Computed values

Q: What does r2SCAN meta-GGA give for Zr2PdAu [P4/mmm]?
A: The number of electrons in occupied 4d states per Zr atom is 3.1, the centre of gravity of the occupied Zr 4d states with respect to the Fermi energy is -2.04 eV, the number of electrons in occupied 4d states per Pd atom is 9.2, the centre of gravity of the occupied Pd 4d states with respect to the Fermi energy is -3.41 eV, the number of electrons in occupied 5d states per Au atom is 9.5 and the centre of gravity of the occupied Au 5d states with respect to the Fermi energy is -5.38 eV.

Task: estimate the r2SCAN+rVV10 result for triclinic C26H10F8 [P-1].
Answer: number of electrons in occupied 2p states per C atom 2.6, occupied C 2p band center relative to the valence band maximum -5.37 eV, number of electrons in occupied 1s states per H atom 0.7, occupied H 1s band center relative to the valence band maximum -6.02 eV, number of electrons in occupied 2p states per F atom 5.1 and occupied F 2p band center relative to the valence band maximum -6.86 eV

Q: What does r2SCAN meta-GGA give for MnRhP [Pnma]?
A: The number of electrons in occupied 3d states per Mn atom is 5.6, the centre of gravity of the occupied Mn 3d states with respect to the Fermi energy is -3.06 eV, the number of electrons in occupied 4d states per Rh atom is 8.2, the centre of gravity of the occupied Rh 4d states with respect to the Fermi energy is -3.66 eV, the number of electrons in occupied 3p states per P atom is 3.7 and the centre of gravity of the occupied P 3p states with respect to the Fermi energy is -5.53 eV.

Q: What does r2SCAN meta-GGA give for monoclinic TaHf3Sc2N6 [C2/m]?
A: The number of electrons in occupied 3d states per Sc atom is 1.6, the centre of gravity of the occupied Sc 3d states with respect to the Fermi energy is -4.40 eV, the number of electrons in occupied 5d states per Hf atom is 2.3, the centre of gravity of the occupied Hf 5d states with respect to the Fermi energy is -4.92 eV, the number of electrons in occupied 5d states per Ta atom is 3.3 and the centre of gravity of the occupied Ta 5d states with respect to the Fermi energy is -4.02 eV.

Q: What does r2SCAN meta-GGA give for monoclinic CuFe3Sb8 [P2/m]?
A: The number of electrons in occupied 3d states per Fe atom is 7.0, the centre of gravity of the occupied Fe 3d states with respect to the Fermi energy is -2.15 eV, the number of electrons in occupied 3d states per Cu atom is 9.7, the centre of gravity of the occupied Cu 3d states with respect to the Fermi energy is -3.77 eV, the number of electrons in occupied 5s states per Sb atom is 1.7 and the centre of gravity of the occupied Sb 5s states with respect to the Fermi energy is -9.46 eV.

Q: What does r2SCAN meta-GGA give for Ti3Fe2Be [P4/mmm]?
A: The number of electrons in occupied 3d states per Ti atom is 2.9, the centre of gravity of the occupied Ti 3d states with respect to the Fermi energy is -2.25 eV, the number of electrons in occupied 3d states per Fe atom is 6.9 and the centre of gravity of the occupied Fe 3d states with respect to the Fermi energy is -2.13 eV.

Q: What does r2SCAN+rVV10 give for monoclinic K2SiSeS2 [C2/m]?
A: The number of electrons in occupied 3p states per K atom is 6.0, the occupied K 3p band center relative to the valence band maximum is -12.94 eV, the number of electrons in occupied 3p states per Si atom is 2.2, the number of electrons in occupied 4p states per Se atom is 4.9, the occupied Se 4p band center relative to the valence band maximum is -1.15 eV and the number of electrons in occupied 3p states per S atom is 4.8.

Task: estimate the r2SCAN meta-GGA result for tetragonal ZnAuPtPd [P4mm].
Answer: number of electrons in occupied 3d states per Zn atom 10 and centre of gravity of the occupied Zn 3d states with respect to the Fermi energy -7.16 eV

Q: What does r2SCAN meta-GGA give for Ni2In-type strontium hydride?
A: The number of electrons in occupied 1s states per H atom is 1.6 and the occupied H 1s band center relative to the valence band maximum is -2.66 eV.

Q: What does r2SCAN meta-GGA give for tetragonal Zn4NbZr5 [P4/mmm]?
A: The number of electrons in occupied 4d states per Zr atom is 3.4, the centre of gravity of the occupied Zr 4d states with respect to the Fermi energy is -1.54 eV, the number of electrons in occupied 4d states per Nb atom is 4.4, the centre of gravity of the occupied Nb 4d states with respect to the Fermi energy is -1.30 eV, the number of electrons in occupied 3d states per Zn atom is 9.9 and the centre of gravity of the occupied Zn 3d states with respect to the Fermi energy is -7.19 eV.

Q: What does r2SCAN meta-GGA give for hexagonal In6Pt5Y7Ge3 [P-6]?
A: The number of electrons in occupied 5p states per In atom is 2.2, the centre of gravity of the occupied In 5p states with respect to the Fermi energy is -2.82 eV, the number of electrons in occupied 4s states per Ge atom is 1.3, the centre of gravity of the occupied Ge 4s states with respect to the Fermi energy is -8.98 eV, the number of electrons in occupied 4p states per Ge atom is 3.1 and the centre of gravity of the occupied Ge 4p states with respect to the Fermi energy is -2.83 eV.

Task: estimate the r2SCAN meta-GGA result for tetragonal Sn2Pt9Mn [P4/mmm].
Answer: number of electrons in occupied 3d states per Mn atom 5.4, centre of gravity of the occupied Mn 3d states with respect to the Fermi energy -2.77 eV, number of electrons in occupied 5d states per Pt atom 9.0, centre of gravity of the occupied Pt 5d states with respect to the Fermi energy -3.37 eV, number of electrons in occupied 5s states per Sn atom 1.4 and centre of gravity of the occupied Sn 5s states with respect to the Fermi energy -8.05 eV